DFT results

compound & symmetry & system & functional & remark & result \\
\hline
an intermediate of the gas-phase oxidative addition RhCl(CO) + Si2H6 → Rh(SiH3)2Cl(CO) & - & triplet, with both the old and the new bonds & ωB97X-D3(BJ) & - & entropy with respect to the infinitely separated reactants (298 K, 1 bar) -149.9 J/(mol K); d(Rh–H) of the additional bond between the reactants 1.86 Å; bond order (Mayer) of the additional Rh···H bonding interaction between the reactants 0.29; sum of Hirshfeld atomic charges Σq over the fragment from reactant 1 -0.06 e; α minus β electron population on the first reactant's atoms 1.77 \\
an isolated pair of neutral Ir atoms & - & lowest electronic state found, relative to the separate atoms & scalar-relativistic LDA & not checked against measurements & interaction potential at an internuclear distance of 1 Å 303.3 eV \\
amorphous HfO2 with 6.7 OH per nm² & - & reaction SiMe3(NMe2) → SiMe3* + NMe2* (with further changes of bonds; SiMe3(NMe2) = (dimethylamino)trimethylsilane), 1.19 nm² cell, gas at 10 Pa & transition-state theory on HSE06-D3(BJ)//r²SCAN+rVV10 & r2SCAN+rVV10 missed its lab check on sticking probabilities; one patch of a glass that a learned potential made; with estimated vibrations & log10(k/s⁻¹) from the adsorbed state at 250 °C -3.3 \\
second transition state in the aqueous cleavage of the Sn-O bond of Sn(OH)3-OGa(OH)2(H2O) (a cluster model of an oxide of In, Ga, Zn or Sn, such as IGZO or ITO) by HF with H3O⁺ & - & 3 further explicit waters, etchant at 1 mol/L, its parts already together, a path on which the metal first binds the new group; at this point: 2 H transfers & ωB97M-V/SMD//B3LYP-D4 & - & WBI of the Sn–O bond to the leaving group 0.22; net atomic charge of the tin centre from intrinsic atomic orbitals 2.01 e; IAO atomic charge on the departing O atom -0.74 e \\
gaseous Rh(EtCp)2⁺ & - & singlet, cation of: bis(ethylcyclopentadienyl)rhodium & ωB97X-D3(BJ) & - & length of the shortest bond between central Rh and ligand C 2.162 Å; longest center-to-ligand Rh–C distance 2.181 Å; EtCp-Rh-EtCp angle 179 degrees \\
amorphous Al2O3 with 7.2 OH per nm² & - & (dimethylamino)dimethyl(octyl)silane adsorbed, 2.22 nm² cell & transition-state theory on HSE06-D3(BJ)//r²SCAN+rVV10 & not checked against measurements; crowded by its periodic images; one patch of a glass that a learned potential made; the slab has a lower form & Arrhenius parameter E_a of molecular desorption at 250 °C 1.63 eV; log10 of the molecular desorption rate constant in s⁻¹ at 150 °C 3.2; log10 of the molecular desorption rate constant in s⁻¹ at 250 °C 6.9; log10 of the molecular desorption rate constant in s⁻¹ at 350 °C 9.4; log10 of the molecular desorption rate constant in s⁻¹ at 450 °C 11.2 \\
wurtzite AlN & - & substitutional ruthenium impurity at the aluminum site (Ru_Al), total magnetization (μB): 2 for q = -1, 3 for q = -2 & HISS & the spin is unsure; a lower electronic state was found; such values missed their lab check & photon energy of vertical emission on electron capture at charge -1, if radiative 0.76 eV; vertical absorption energy for exciting an electron from the defect at charge -2 to the conduction band 2.96 eV; vertical emission energy for radiative hole capture at charge state -2 3.65 eV; vertical photoionisation energy for hole release from charge state -1 5.86 eV \\
gaseous ZnEtBr & - & name: bromo(ethyl)zinc & ωB97M-V//ωB97X-D3(BJ) & - & energy of the relaxed cation relative to the cation at the neutral geometry -0.58 eV \\
gas-phase ligand exchange TiCpCl3 + Si2H6 → TiHCpCl2 + SiH3SiH2Cl & - & - & transition-state theory with Eckart tunneling on ωB97M-V//ωB97X-D3(BJ) & not checked against measurements & log10(k_∞/k_coll) at 100 °C -21.6; log10(k_∞/k_coll) at 200 °C -18.4; log10(k_∞/k_coll) at 300 °C -16.3; log10(k_∞/k_coll) at 400 °C -14.8 \\
clean silver (111) surface & - & reaction MoO2Cl2 → MoO2Cl* + Cl* (dissociative adsorption), 1.15 nm² simulation cell & r²SCAN+rVV10 & not checked against measurements & adsorption energy prior to reaction, negative for binding -0.96 eV; reaction energy ΔE, separated reactants → product -0.98 eV \\
gas-phase ligand-exchange reaction AlH(CH3)2 + BCl3 → AlH(CH3)Cl + BCl2CH3 & - & - & r²SCAN-D4//ωB97X-D3(BJ) & not checked against measurements & Δ_rH(298 K) -109.3 kJ/mol \\
amorphous In-Ga-Zn-O (In:Ga:Zn = 2:2:1) & - & Ga atom (with a share of the trapped electrons; neighbours O at 1.90, 1.94 and 1.98 Å; nearest metal In at 2.64 Å; 3.4 Å from the defect) at interstitial H (charge -1; as a hydroxyl; nearest metals Zn at 2.3 Å, Ga at 2.4 Å, Ga at 2.4 Å, In at 2.8 Å and In at 2.9 Å) & LAK on r²SCAN geometries & such values missed their lab check; a learned potential made the glass; it may ionize in a larger cell; metals trap two of the electrons, and in HSE06 such forms are almost never as stable as charge +1 & ⁷¹Ga C_Q -24.2 MHz; η (EFG) 0.32 \\
zinc-blende GaAs & F-43m & interstitial Na, charge +1, no free-carrier scattering & r²SCAN + T-matrix and Boltzmann transport & this method missed its lab check on dopants that give free carriers; the defect's scattering is probably a little low & κ_lat(300 K) at a defect concentration of 1×10¹⁷ cm⁻³ 42.5 W/m·K; κ_ph (T = 300 K, n_def = 1 × 10¹⁸ cm⁻³) 42.4 W/m·K; lattice thermal conductivity (LTC) with 1 × 10^19 defects/cm^3 at T = 300 K 40.7 W/m·K; lattice heat conductivity for 1 × 10²⁰ defects per cubic centimetre at 300 K 31.9 W/m·K; phonon heat conductivity for 1 × 10²¹ defects per cubic centimeter at 300 K 17.2 W/m·K \\
YAgSi & P-62m & DFT-r2SCAN optimised crystal structure & LAK + Boltzmann transport with a constant relaxation time & the same calculation in r2SCAN missed its lab check on Hall coefficients for a constant mean free path; so anisotropic that a polycrystal's value can lie far from the mean & low-field Hall coefficient R_0 for H ∥ a at T = 295 K -46.2 ×10⁻¹⁰ m³/C; ordinary Hall resistivity per unit field ρ_H/B at 295 K for weak B along c (negative for electron-like conduction) 80.5 ×10⁻¹⁰ m³/C; 295 K ordinary Hall coeff. (low field, avg. over directions, − for electrons, + for holes) -3.95 ×10⁻¹⁰ m³/C \\
a free-standing (110) film of 4 cation layers cut from rutile (P42/mnm) SnO2 & - & 2×1 cell, with 2 HCl taken up on each face per 43 Å² cell & r²SCAN+rVV10 & not checked against measurements & average bond length d_avg in cation layer 1 from the surface (mean of both sides of the slab) 2.101 Å; average bond length d_avg in cation layer 2 from the surface (mean of both sides of the slab) 2.061 Å \\
the aqueous cleavage of the Si-O bond of Si(OSiH3)2F-OSiH3 (a cluster model of SiO2) by HF & - & 3 further explicit waters, etchant at 1 mol/L, associative path & DLPNO-CCSD(T)/CBS//B3LYP-D4 plus ωB97M-V/SMD solvation & this method missed its lab check & relative Gibbs energy of the pre-reactive complex (25 °C, separated reactants as zero) 36.2 kJ/mol; G_rel of the Si–F bond-forming, H-transfer transition state TS1 (25 °C, zero at separated reactants) 51.4 kJ/mol; ΔG(separated reactants → intermediate adduct) at 25 °C 44.5 kJ/mol; free energy of the second transition state (Si–O bond breaking and hydrogen transfer) with respect to the isolated reactants at 25 °C 48.1 kJ/mol; Gibbs energy ΔG of the post-reactive complex relative to the reactants at infinite separation (25 °C) 30.1 kJ/mol \\
gaseous SeCl(NH2)⁻ & - & doublet, in loosely held pieces, anion of: amidochloroselenium & ωB97X-D3(BJ) & - & energy of zero-point vibrations 0.695 eV; lowest normal-mode frequency (harmonic) 73 1/cm; highest harmonic vibrational frequency 3665 1/cm \\
gaseous Ga(CF3)Cl2 & - & - & PBE0-D3(BJ) & - & central-atom-to-ligand Ga-C distance 2.012 Å; central-atom-to-ligand Ga-Cl distance 2.107 Å; central Ga atomic charge from intrinsic atomic orbitals 0.81 e; atoms-in-molecules (AIM) charge of the central Ga atom 1.52 e \\
the reaction SiHCl3* → SiCl3* + H* on Si-terminated Mo3Si(110) & - & - & rev-vdW-DF2 & this method missed its lab check; the saddle is mainly another motion than the bond's breaking; the top lies below the separated reactants or products & E_a from the adsorbed reactant -0.01 eV; apparent activation barrier, referenced to the gas-phase reactant -0.49 eV \\
ferromagnetic Co(0001) with one Co atom at a depth of 1.9 Å replaced by O & - & O does not stay on-site when relaxed & rev-vdW-DF2 & this method missed its lab check on pure metals; metastable, as the impurity lies over 1 eV lower away from the site & ΔE_subst with H2O(g) → O + H2(g) as the O source and ferromagnetic Co(s) as the Co sink 3.10 eV; segregation energy relative to the equivalent site 4.0 Å below the surface (negative if this site is favored) 0.06 eV \\
MoF4 adsorbate on Mo(110) & - & - & rev-vdW-DF2 & - & change in zero-point vibrational energy (ZPVE) upon adsorption 0.05 eV; net adsorbate charge (Bader partitioning of the electron density) -1.40 e; adsorption-induced work function change at a coverage of one adsorbate per 1.12 nm² 0.02 eV; highest harmonic vibrational frequency of the adsorbate 507 1/cm \\
a-InGaZnO4 at a low density of 4.75 g/cm³ & - & O atom (of a hydroxyl; neighbours Ga at 1.87 Å (which has 4 O), In at 2.21 Å (6 O); H at 0.964 Å; 0.96 Å from the defect) at interstitial H (charge +1; as a hydroxyl; nearest metals Ga at 2.4 Å, In at 2.7 Å, Ga at 3.3 Å, Zn at 3.5 Å and Ga at 3.7 Å) & LAK ΔSCF on r²SCAN geometries & a learned potential made the glass; without the cell's charged background, about 0.2 eV higher per unit of positive charge & ΔBE(O 1s) relative to the O mean in the defect-free film 2.44 eV \\
one Xe atom on free-standing monolayer h-BN with a six-atom hole (one ring) whose 6 rim atoms each carry one H & - & - & transition-state theory on RPBE-D3(0) on r²SCAN+rVV10 geometries & not checked against measurements; rough, by a factor of ten or more; no tunnelling & log10 of the permeation rate per pore in s⁻¹ from the gas at 1 bar and 25 °C -37.5; log10 of the permeation rate per pore in s⁻¹ from the gas at 1 bar and 400 °C -13.4 \\
Nb5Si3B & P6_3/mcm & DFT-r2SCAN optimised crystal structure & PBEsol + Boltzmann transport with a constant relaxation time & the same calculation in r2SCAN missed its lab check on Hall coefficients for a constant mean free path; the mean Hall coefficient's sign depends on the scattering that is assumed & low-field Hall coefficient R_0 for H ∥ a at T = 295 K -5.71 ×10⁻¹⁰ m³/C; ordinary Hall resistivity per unit field ρ_H/B at 295 K for weak B along c (negative for electron-like conduction) 1.07 ×10⁻¹⁰ m³/C; 295 K ordinary Hall coeff. (low field, avg. over directions, − for electrons, + for holes) -3.45 ×10⁻¹⁰ m³/C \\
diffusion of the Ge interstitial or interstitialcy along the Σ5 (310)[001] symmetric tilt grain boundary in diamond-cubic Si & - & net charge 0 e & PBEsol & not checked against measurements & defect formation energy difference ΔE_f (segregated minus in bulk Si, negative if bound) -1.19 eV \\
single interstitial Ir atom in a-Si3N4 & - & total cell charge +1, mean over cells of the lowest-energy site & r2SCAN & a learned potential made the glass; the guest binds to a flaw of the glass in some cells & Bader charge on the Ir atom 0.10 e; total magnetisation 0.5 Bohr magnetons \\
hydroxylated bixbyite In2O3(111) with 3.4×10¹⁴ cm⁻² bridging OH groups & - & reaction OH* + EtSH → SEt* + H2O (surface group's replacement), 1.78 nm² simulation cell & r²SCAN+rVV10 & the saddle covers only a later part of the step & ZPVE correction to the barrier height, referenced to the path's starting point 0.00 eV; ZPE contribution to the saddle-point energy relative to the separated reactants 0.10 eV \\
F-terminated wurtzite ZnO(10-10) with 11.9 F/nm² & - & ligand transfer F* + TiCl4 → Cl* + TiFCl3, which hands Cl to a top Zn atom (originally bonded to 4 F and 1 O), in-plane supercell area: 1.34 nm2 & r²SCAN+rVV10 & the surface is metastable, as it has a lower form & bond length of the newly formed Cl–Zn bond in the product state 2.26 Å \\
SnH + Cl⁻ channel of DEA to gaseous SnHCl & - & - & B2GP-PLYP-D3(BJ)//ωB97X-D3(BJ) & not checked against measurements & thermochemical threshold E_th(0 K) 0.32 eV \\
an isolated pair of neutral Rh and Hg atoms & - & lowest electronic state found, the interaction energy over the bare nuclei's repulsion & scalar-relativistic r²SCAN & not checked against measurements & screening function at an interatomic distance of 0.4 Å 0.0623; screening function at an interatomic distance of 0.45 Å 0.0488; screening function at an interatomic distance of 0.5 Å 0.0388; screening function at an interatomic distance of 0.6 Å 0.0257; screening function at an interatomic distance of 0.7 Å 0.0173; screening function at an interatomic distance of 0.8 Å 0.0116 \\
a free-standing (100) film of 6 cation layers cut from non-polar orthorhombic (Pbcn) ZrO2 & - & indexed on a 5.0 × 5.6 × 5.2 Å cell, in-plane lattice relaxed, with areas as cut, bare & one-shot HSE06 on r²SCAN+rVV10 orbitals and geometries & not checked against measurements & parent-crystal ΔE vs. bulk monoclinic (P21/c) 108.6 meV per cation \\
SiBCN (amorphous, 8 at% H, model formula Si28B24N54C8H10) & - & reaction B-N + H2O → B-OH + H-N of one molecule with one B-N bond, at one representative 1.49 Å bond, attacked B coordinated to 2 N and 1 C, leaving N coordinated to 1 B and 2 Si at 104° and 129° to that bond & r²SCAN+rVV10 & the glass is a bond-switching model; this glass's gap and easiest reactions may be those of defects & zero-point contribution to the precursor-state energy (referenced to the gas-phase molecule and pristine glass) 0.08 eV; zero-point energy correction to the transition-state energy relative to the free gas and the empty glass -0.01 eV; zero-point energy correction to the reaction energy (relative to the free gas and the empty glass) 0.15 eV \\